{"compound": "h-boron nitride", "system": "V_{N} defect, N↑ − N↓ equivalent to 1 μB at q = 0 and 0 μB at q = -1", "method": "HSE06 hybrid DFT", "remark": "such energies were too low in their lab check", "vertical optical emission energy, conduction band to defect, charge 0 before capture [eV]": 0.66, "vertical photoionization energy for electron emission from charge state -1 [eV]": 2.04, "vertical emission energy for radiative capture of a hole by the defect in charge state -1 [eV]": 3.51, "vertical photoionization energy for hole emission from charge state 0 [eV]": 4.88}
{"compound": "diamond cubic silicon", "space_group": "Fd-3m", "system": "Ru_{i} defect, N↑ − N↓ equivalent to 1 μB at q = +1 and 2 μB at q = 0", "method": "HISS", "remark": "such values missed their lab check", "vertical optical emission energy, conduction band to defect, charge +1 before capture [eV]": 1.19, "vertical photoionization energy for electron emission from charge state 0 [eV]": 1.26, "vertical emission energy for radiative capture of a hole by the defect in charge state 0 [eV]": 0.16, "vertical photoionization energy for hole emission from charge state +1 [eV]": 0.23}
{"compound": "monoclinic ZrO2", "space_group": "P21/c", "system": "Se on O's site, on the O site with 4 Zr neighbours at a mean 2.21 Å, net spin 1 μB at charge +5 and 0 μB at charge +4", "method": "HISS", "remark": "it has rearranged away from the named sites; one charge is never the lowest (negative U); an unsure charge correction; such values missed their lab check", "vertical optical emission energy, conduction band to defect, charge +5 before capture [eV]": 4.46}
{"compound": "HZO (HfZrO4)", "space_group": "Pc", "system": "Ta_{Hf} defect, N↑ − N↓ equivalent to 0 μB at q = +1 and 1 μB at q = 0", "method": "HISS", "remark": "such values missed their lab check", "vertical optical emission energy, conduction band to defect, charge +1 before capture [eV]": 0.34, "vertical photoionization energy for electron emission from charge state 0 [eV]": 2.36}